DFT results

Q: What does harmonic transition-state theory on optB88-vdW//rev-vdW-DF2 give for the reaction Al(dmap)I* → Al(dmap)* + I* on Al/Cu-terminated θ-CuAl2(101) (dmap: 1-dimethylamino-2-propoxide) (remark: the same calculation in rev-vdW-DF2 missed its lab check on barriers)?
A: The log10 of the forward rate constant in s⁻¹ at 200 °C is 9.4, the log10 of the forward rate constant in s⁻¹ at 300 °C is 10.0, the log10 of the forward rate constant in s⁻¹ at 400 °C is 10.4 and the log10 of the reverse rate constant in s⁻¹ at 300 °C, per site at unit coverages is 10.5.

Task: estimate the harmonic transition-state theory on rev-vdW-DF2 result for the transfer of one hydrogen atom from Si₃H₈* to the surface, leaving SiH₃SiHSiH₃*, on Cl-modified NiSi(111) (Ni/Si-terminated, 6.9 preadsorbed Cl/nm²) (1.16 nm² cell) (remark: this method missed its lab check on clean surfaces' barriers; an adsorbed state may be short-lived; no saddle was found on the path).
Answer: log10 of the forward rate constant in s⁻¹ at 200 °C 3.3, log10 of the forward rate constant in s⁻¹ at 300 °C 4.9 and log10 of the forward rate constant in s⁻¹ at 400 °C 6.0

Q: What does harmonic transition-state theory on RPBE//rev-vdW-DF2 give for the reaction Ru(Me-amd)2(CO)2* → Ru(CH3NC(CH3)NCH2)(Me-amd)(CO)2* + H* on Ru(0001) (Me-amd: N,N'-dimethylacetamidinate)?
A: The log10 of the forward rate constant in s⁻¹ at 200 °C is 9.3, the log10 of the forward rate constant in s⁻¹ at 300 °C is 10.0, the log10 of the forward rate constant in s⁻¹ at 400 °C is 10.5, the log10 of the reverse rate constant in s⁻¹ at 300 °C, per site at unit coverages is 5.6 and the log10 of the reactive sticking coefficient at 300 °C is -8.0.

Task: estimate the harmonic transition-state theory on r²SCAN+rVV10//rev-vdW-DF2 result for MoCl₅* + SiI₃* -> MoCl₄* + SiClI₃* on Si-terminated Mo₅Si₃ (110) (remark: the same calculation in rev-vdW-DF2 missed its lab check on barriers; the saddle has no imaginary mode on a rigid slab; further bonds break past the saddle).
Answer: log10 of the forward rate coefficient in s⁻¹ per surface site at 200 °C, for unit coverages of the reactants 3.4, log10 of the forward rate coefficient in s⁻¹ per surface site at 300 °C, for unit coverages of the reactants 4.9 and log10 of the forward rate coefficient in s⁻¹ per surface site at 400 °C, for unit coverages of the reactants 6.0

Q: What does harmonic transition-state theory on RPBE//rev-vdW-DF2 give for the reaction SiH2SiH2* → 2 SiH2* on Si-terminated Mo3Si(110) precovered with 5.9 O per nm² (1.35 nm² cell) (remark: an adsorbate has partly split; the saddle has no imaginary mode on a rigid slab; the layer rearranges into a higher form than its reference, and a lower one may exist)?
A: The log10 of the forward rate constant in s⁻¹ at 200 °C is 8.6, the log10 of the forward rate constant in s⁻¹ at 300 °C is 9.3 and the log10 of the forward rate constant in s⁻¹ at 400 °C is 9.8.

Q: What does harmonic transition-state theory on r²SCAN+rVV10//rev-vdW-DF2 give for the step Co(CH₃N(CH₂)CH₂CH₂N(CH₃)CH₃)Cl₂* → CoCl₂* + CH₃N(CH₂)CH₂CH₂N(CH₃)CH₃* on the Co/Si-terminated CoSi₂(110) surface (remark: the same calculation in rev-vdW-DF2 missed its lab check on barriers)?
A: The log10 of the forward rate constant in s⁻¹ at 200 °C is 9.3, the log10 of the forward rate constant in s⁻¹ at 300 °C is 10.2, the log10 of the forward rate constant in s⁻¹ at 400 °C is 10.9 and the log10 of the reverse rate constant in s⁻¹ at 300 °C, per site at unit coverages is 10.6.

Task: estimate the harmonic transition-state theory on rev-vdW-DF2 result for the elementary step N₂H₄* + I* ⟶ NH₂NH* + HI* on I-precovered Mo(110) at 5.3 I per nm² (1.12 nm² cell) (remark: this method missed its lab check on clean surfaces' barriers; the layer rearranges into a higher form than its reference, and a lower one may exist; the barrier may be too high, as the path starts above the reactants' lowest state).
Answer: log10 of the forward rate coefficient in s⁻¹ per surface site at 200 °C, for unit coverages of the reactants -3.3, log10 of the forward rate coefficient in s⁻¹ per surface site at 300 °C, for unit coverages of the reactants -0.3 and log10 of the forward rate coefficient in s⁻¹ per surface site at 400 °C, for unit coverages of the reactants 1.7

Task: estimate the harmonic transition-state theory on optB88-vdW//rev-vdW-DF2 result for C–O bond scission in CO* to give C* + O* on the Ir(111) surface precovered with 3.9 CO/nm² (1.03 nm² cell) (remark: the same calculation in rev-vdW-DF2 missed its lab check on clean surfaces' barriers).
Answer: log10 of the forward rate constant in s⁻¹ at 200 °C -21.9, log10 of the forward rate constant in s⁻¹ at 300 °C -15.9, log10 of the forward rate constant in s⁻¹ at 400 °C -11.8, log10 of the reverse rate constant in s⁻¹ at 300 °C, per site at unit coverages -3.8 and log10 of the reactive uptake coefficient at 300 °C, excluding site blocking by the layer -16.0

Task: estimate the harmonic transition-state theory on optB88-vdW//rev-vdW-DF2 result for HF* → F* + H* on Al-terminated Ni₂Al₃(101̄1) (remark: the same calculation in rev-vdW-DF2 missed its lab check on barriers).
Answer: log10 of the forward rate constant in s⁻¹ at 200 °C 12.4, log10 of the forward rate constant in s⁻¹ at 300 °C 12.4, log10 of the forward rate constant in s⁻¹ at 400 °C 12.4, log10 of the reverse rate constant in s⁻¹ at 300 °C, per site at unit coverages -7.5 and log10 of the reactive sticking coefficient at 300 °C 0.0

Task: estimate the harmonic transition-state theory on rev-vdW-DF2 result for decomposition of RuF₅* to RuF₄* + F* on Ru/Si-terminated RuSi(110) in the CsCl structure type, preloaded with 10.3 F/nm² (0.97 nm² cell) (remark: this method missed its lab check on clean surfaces' barriers; the surface itself rearranges; the layer rearranges into a lower form than its reference; an adsorbed state may be short-lived; the layer has a lower arrangement that the search missed; counts from the reactant's rearranged layer; the top may be too high, as its layer is in a higher form than the reactant's; the search may have missed a lower arrangement of the layer; may include a further rebuilding of the surface; the layer is metastable; no saddle was found on the path; may be too fast, as any rise to the separated fragments isn't counted).
Answer: log10 of the forward rate constant in s⁻¹ at 200 °C 9.8, log10 of the forward rate constant in s⁻¹ at 300 °C 10.6 and log10 of the forward rate constant in s⁻¹ at 400 °C 11.1

Q: What does harmonic transition-state theory on r²SCAN+rVV10//rev-vdW-DF2 give for the reaction SiH3Cl* → SiH2Cl* + H* on Si-terminated tetragonal WSi2(112) precovered with 9.6 Si per nm² (1.24 nm² cell) (remark: the same calculation in rev-vdW-DF2 missed its lab check on clean surfaces' barriers; the surface itself rearranges)?
A: The log10 of the forward rate constant in s⁻¹ at 200 °C is 8.8, the log10 of the forward rate constant in s⁻¹ at 300 °C is 9.3, the log10 of the forward rate constant in s⁻¹ at 400 °C is 9.7, the log10 of the reverse rate constant in s⁻¹ at 300 °C, per site at unit coverages is 0.7 and the log10 of the reactive sticking coefficient at 300 °C is -1.2.

Q: What does harmonic transition-state theory on optB88-vdW//rev-vdW-DF2 give for the reaction RhCp(CO)2* → RhCp(CO)* + CO* on Rh(111) precovered with 5.7 CO per nm² (1.57 nm² cell) (remark: the same calculation in rev-vdW-DF2 missed its lab check on clean surfaces' barriers; may be too fast, as any rise to the separated fragments isn't counted)?
A: The log10 of the forward rate constant in s⁻¹ at 200 °C is 12.4, the log10 of the forward rate constant in s⁻¹ at 300 °C is 12.4, the log10 of the forward rate constant in s⁻¹ at 400 °C is 12.5 and the log10 of the reactive uptake coefficient at 300 °C, excluding site blocking by the layer is 0.0.

Q: What does harmonic transition-state theory on rev-vdW-DF2 give for CH₂C(O)CHCC(ads) → CHC(O)CHCC(ads) + H(ads) on RuAl(110) with mixed Al/Ru termination (remark: this method missed its lab check on barriers)?
A: The log10 of the forward rate constant in s⁻¹ at 200 °C is 6.3, the log10 of the forward rate constant in s⁻¹ at 300 °C is 7.4, the log10 of the forward rate constant in s⁻¹ at 400 °C is 8.3 and the log10 of the reverse rate constant in s⁻¹ at 300 °C, per site at unit coverages is 7.1.

Q: What does harmonic transition-state theory on optB88-vdW//rev-vdW-DF2 give for CH₃NN* → CH₂NN* + H* on Pt(111) (remark: the same calculation in rev-vdW-DF2 missed its lab check on barriers)?
A: The log10 of the forward rate constant in s⁻¹ at 200 °C is 1.4, the log10 of the forward rate constant in s⁻¹ at 300 °C is 3.3, the log10 of the forward rate constant in s⁻¹ at 400 °C is 4.6 and the log10 of the reverse rate constant in s⁻¹ at 300 °C, per site at unit coverages is 4.2.

Task: estimate the harmonic transition-state theory on rev-vdW-DF2 result for the reaction Ni(tmeda)Cl* + AlH(CH3)2Cl* → Ni(tmeda)(CH3)Cl* + AlH(CH3)Cl* on Al-terminated NiAl(100) (tmeda: tetramethylethylenediamine) (remark: this method missed its lab check on barriers; a bond is so stretched that an adsorbate may be little more than its pieces; only an estimate, as no saddle converged).
Answer: log10 of the forward rate coefficient in s⁻¹ per surface site at 200 °C, for unit coverages of the reactants 2.8, log10 of the forward rate coefficient in s⁻¹ per surface site at 300 °C, for unit coverages of the reactants 4.5, log10 of the forward rate coefficient in s⁻¹ per surface site at 400 °C, for unit coverages of the reactants 5.7 and log10 of the reverse rate constant in s⁻¹ at 300 °C, per site at unit coverages 9.3

Task: estimate the harmonic transition-state theory on r²SCAN+rVV10//rev-vdW-DF2 result for the reaction Al(CH3CH(CH2)CH3)2* + ZrI4* → Al(CH3CH(CH2)CH3)2I* + ZrI3* on Al-terminated D023-ZrAl3(110) (remark: the same calculation in rev-vdW-DF2 missed its lab check on barriers; close to its periodic image, so may depend on the cell's size).
Answer: log10 of the forward rate coefficient in s⁻¹ per surface site at 200 °C, for unit coverages of the reactants 5.3, log10 of the forward rate coefficient in s⁻¹ per surface site at 300 °C, for unit coverages of the reactants 6.6, log10 of the forward rate coefficient in s⁻¹ per surface site at 400 °C, for unit coverages of the reactants 7.5 and log10 of the reverse rate constant in s⁻¹ at 300 °C, per site at unit coverages 10.4

Q: What does harmonic transition-state theory on r²SCAN+rVV10//rev-vdW-DF2 give for the reaction Mo(cyclo[CCHCHCHCH])(Cp)* → Mo(Cp)* + cyclo[CCHCHCHCH]* on Mo/N-terminated β-Mo2N(001) (remark: the same calculation in rev-vdW-DF2 missed its lab check on barriers; an adsorbate's ring lies on the surface, and has nearly left its metal; the saddle has no imaginary mode on a rigid slab; the barrier may be too low, as DFT didn't follow the whole path; the barrier may be far too high, as the path may not begin at the reactant's lowest pose)?
A: The log10 of the forward rate constant in s⁻¹ at 200 °C is -1.9, the log10 of the forward rate constant in s⁻¹ at 300 °C is 0.9 and the log10 of the forward rate constant in s⁻¹ at 400 °C is 2.9.

Q: What does harmonic transition-state theory on r²SCAN+rVV10//rev-vdW-DF2 give for the reaction Al(N(CH3)2)(hfac)* → Al(hfac)* + N(CH3)2* on Al/Cu-terminated η2-CuAl(001) (axes b < c < a) (hfac: hexafluoroacetylacetonate) (remark: the same calculation in rev-vdW-DF2 missed its lab check on barriers; the saddle has no imaginary mode on a rigid slab)?
A: The log10 of the forward rate constant in s⁻¹ at 200 °C is -1.8, the log10 of the forward rate constant in s⁻¹ at 300 °C is 0.9, the log10 of the forward rate constant in s⁻¹ at 400 °C is 2.8 and the log10 of the reverse rate constant in s⁻¹ at 300 °C, per site at unit coverages is 8.7.

Task: estimate the harmonic transition-state theory on RPBE//rev-vdW-DF2 result for the reaction Sc(Me-amd)Cp2* → Sc(cyclo[CCHCHCHCH])(Me-amd)(Cp)* + H* on Al/Sc-terminated Al3Sc(111) precovered with 2.0 (Cp) per nm² (2.03 nm² cell, Me-amd: N,N'-dimethylacetamidinate) (remark: may be too fast, as any rise to the separated fragments isn't counted; the reactant is unbound in this method, so this means little).
Answer: log10 of the forward rate constant in s⁻¹ at 200 °C -4.2, log10 of the forward rate constant in s⁻¹ at 300 °C -1.3 and log10 of the forward rate constant in s⁻¹ at 400 °C 0.7

Task: estimate the harmonic transition-state theory on r²SCAN+rVV10//rev-vdW-DF2 result for the reaction of adsorbed TiF₄ with adsorbed hydrogen to form adsorbed TiF₃ and adsorbed HF on Si/Ti-terminated C54-TiSi₂(131), with cell axes ordered a < b < c (remark: the same calculation in rev-vdW-DF2 missed its lab check on barriers; the saddle is only one stage's, and another may be higher; DFT didn't follow the whole path).
Answer: log10 of the forward rate coefficient in s⁻¹ per surface site at 200 °C, for unit coverages of the reactants 0.0, log10 of the forward rate coefficient in s⁻¹ per surface site at 300 °C, for unit coverages of the reactants 2.5, log10 of the forward rate coefficient in s⁻¹ per surface site at 400 °C, for unit coverages of the reactants 4.3 and log10 of the reverse rate constant in s⁻¹ at 300 °C, per site at unit coverages 7.3

Q: What does harmonic transition-state theory on optB88-vdW//rev-vdW-DF2 give for the reaction AlH3(N(CH3)3)* → AlH2(N(CH3)3)* + H* on Al/Co-terminated CoAl(110) precovered with 6.6 CO per nm² (0.91 nm² cell) (remark: the same calculation in rev-vdW-DF2 missed its lab check on clean surfaces' barriers; the saddle has no imaginary mode on a rigid slab; may be too fast, as any rise to the separated fragments isn't counted)?
A: The log10 of the forward rate constant in s⁻¹ at 200 °C is 2.9, the log10 of the forward rate constant in s⁻¹ at 300 °C is 4.6, the log10 of the forward rate constant in s⁻¹ at 400 °C is 5.8 and the log10 of the reactive uptake coefficient at 300 °C, excluding site blocking by the layer is 0.0.

Q: What does harmonic transition-state theory on optB88-vdW//rev-vdW-DF2 give for CH₃CH₂CH₂CH₃(ads) → CH₃CH₂CH₂CH₂(ads) + H(ads) on TiSi(210) (Si termination, b < c < a setting) (remark: the same calculation in rev-vdW-DF2 missed its lab check on barriers)?
A: The log10 of the forward rate constant in s⁻¹ at 200 °C is 1.5, the log10 of the forward rate constant in s⁻¹ at 300 °C is 3.3, the log10 of the forward rate constant in s⁻¹ at 400 °C is 4.7, the log10 of the reverse rate constant in s⁻¹ at 300 °C, per site at unit coverages is 7.5 and the log10 of the reactive sticking coefficient at 300 °C is -7.9.

Q: What does harmonic transition-state theory on r²SCAN+rVV10//rev-vdW-DF2 give for the reaction Al(dmap)(CH3)2* → Al(CH3)2* + dmap* on Ni(111) (dmap: 1-dimethylamino-2-propoxide) (remark: the same calculation in rev-vdW-DF2 missed its lab check on barriers; a pose with a barely broken bond is lower; only an estimate, as no saddle converged; further bonds break past the saddle)?
A: The log10 of the forward rate constant in s⁻¹ at 200 °C is 1.7, the log10 of the forward rate constant in s⁻¹ at 300 °C is 3.5 and the log10 of the forward rate constant in s⁻¹ at 400 °C is 4.8.

Task: estimate the harmonic transition-state theory on rev-vdW-DF2 result for the reaction Si3H8* + Cl* → SiH3SiH2SiH2* + HCl* on Si-terminated MnP-type RhSi(011) (axes b < a < c) precovered with 7.6 Cl per nm² (1.58 nm² cell) (remark: this method missed its lab check on clean surfaces' barriers; an adsorbed state may be short-lived; the layer rearranges into a higher form than its reference, and a lower one may exist; may be too fast, as any rise to the separated fragments isn't counted).
Answer: log10 of the forward rate coefficient in s⁻¹ per surface site at 200 °C, for unit coverages of the reactants 0.8, log10 of the forward rate coefficient in s⁻¹ per surface site at 300 °C, for unit coverages of the reactants 2.5 and log10 of the forward rate coefficient in s⁻¹ per surface site at 400 °C, for unit coverages of the reactants 3.7